Calculated properties

At the mBEEF level, V substituting for Ti (site 2 of 2) in Ti4GaC2Se (P-6m2) (1 in 16) shows a mean density of states in a window of roughly ±0.4 eV centred on EF of 0.337 states/eV per atom. At the MVS level, a film with its surfaces parallel to the (010) planes of OsTe2 (film thickness ~13 Å) shows a theoretical E_gap of 0.31 eV. According to DFT-r2SCAN, MgSc2Zn (No. 225) has a mean density of states in a window of roughly ±0.4 eV centred on EF of 0.836 states/eV per atom. According to DFT-r2SCAN, a neutral Ga vacancy in Ir2ZnGa (P4/mmm) (32-atom cell, from the pure elements) (remark: doubtful) has an E_f of 3.12 eV. At the DFT-PBEsol level, Fe12Si3Ge (No. 221) shows an energy of mixing ΔE_mix (reference states: Fe3Ge and Fe3Si, both in space group Fm-3m) of 1.738 meV per atom. According to DFT (LDA), a film with its surfaces parallel to the (111) planes of Cs2MnBr6 (film thickness ~12 Å, plane indexed on the ordered lattice) has an ionization potential (IP) of 5.82 eV. At the DFT (LDA) level, W3Mo3Ni2 (No. 99) shows a mean density of states in a window of roughly ±0.4 eV centred on EF of 0.863 states/eV per atom. According to DFT-r2SCAN, the point defect Ni_Fe in La2FeIn8 (No. 123) (site fraction 1/4) (remark: not the ground state; doubtful) has a total magnetic moment per cell of 7.522 μ_B. According to r²SCAN+rVV10, Mo substituting for Sr (12-fold site) in Ruddlesden–Popper Sr3Ti2O7 (I4/mmm) (1 in 12) (remark: doubtful: it includes the strain energy of another functional's geometry) has an energy of substitution of 7.42 eV. According to MACE-MPA-0 (machine-learned potential), a neutral Ba-on-Pt antisite (6-fold site) in Ba3Pt7Sn2 (C2/m) (36-atom cell, from the pure elements) has an E_f of 2.42 eV. According to PET-OMat-S (machine-learned potential), Bi3InTe6 (No. 36) (remark: without LO-TO splitting) has a highest Γ-point phonon frequency of 170 cm^-1. At the DFT-PBEsol level, the point defect Ti_W (site 1 of 4) in Ta2W4CN5 (No. 156) (doped with 6.25% titanium) shows a mean density of states in a window of roughly ±0.4 eV centred on EF of 0.319 states/eV per atom. According to BEEF-vdW, the (101) surface of BaPt4Al4 (I4/m) (8.2 Å film) (remark: doubtful) has a mean density of states in a window of roughly ±0.2 eV centred on EF of 0.421 states/eV per atom. At the PBEsol+DMFT level, the (10-10) surface of MnSe (P63mc) (3.6 Å film) (remark: not the ground state) shows a highest long-lived on-site d-electron moment in the paramagnetic (PM) phase of 4.828 μ_B and a max. d-shell μ_inst of 4.846 μ_B. According to DFT (LDA), the neutral point defect V_Ir in Ti2Ir (No. 139) (Ir-rich case, periodic cell with 27 atoms) (remark: doubtful: it includes the strain energy of another functional's geometry) has an E_f of 3.43 eV. According to DFT-r2SCAN, Cd substituting for Mn in MnGaGe (P4/nmm) (1 in 8) has a mean density of states in a window of roughly ±0.4 eV centred on EF of 0.401 states/eV per atom, a spin polarization near the Fermi level of -25.54 %, a total magnetic moment per cell of 22.97 μ_B and a maximum atom-resolved spin moment of 3.549 μ_B. At the DFT-r2SCAN level, the (110) facet of Sc2CrF8 (No. 12) (film thickness 10.2 Å) shows an ionization potential (IP) of 5.61 eV. At the DFT-r2SCAN level, the point defect Co_Al in AlN (No. 216) (doped with 3.7% cobalt) shows a total magnetic moment per cell of 4 μ_B and a maximum atom-resolved spin moment of 2.718 μ_B. At the DFT-HSE06 level, the (111) facet of Sc6Sn2N (No. 225) (film thickness 15.4 Å) shows a mean density of states in a window of roughly ±0.2 eV centred on EF of 0.872 states/eV per atom. According to DFT-PBEsol, the (100) facet of Pt7Ag4 (No. 12) (film thickness 8.9 Å) has a mean density of states in a window of roughly ±0.2 eV centred on EF of 0.918 states/eV per atom. According to LMBJ, RuSeTe (No. 198) has a theoretical max. energy gap near EF of 0.740 eV and a theoretical energy separation between the highest filled and lowest empty states of 0.740 eV. At the SevenNet-l3i5 (machine-learned potential) level, the neutral point defect V_K (site 1 of 2) in K3Ta2PbO9 (No. 164) (30-site supercell, all Δμ = 0 relative to the elemental phases) shows an E_f of 4.62 eV. According to DFT-PBEsol, the point defect Cd_Al (next to 9 Al and 3 Mn) in Mn5Al8 (No. 160) (site fraction 1/16) (remark: doubtful) has an a of 12.64 Å, a cell parameter along the c axis of 7.685 Å, a ⟨d⟩ from the doped site to its 12 NNs of 2.673 Å and a relative change in mean atomic volume of 3.740 %. According to DFT-r2SCAN, the (100) surface of Hf2RuSi2 (P4/mbm) (18.8 Å film) has a mean density of states in a window of roughly ±0.2 eV centred on EF of 0.456 states/eV per atom.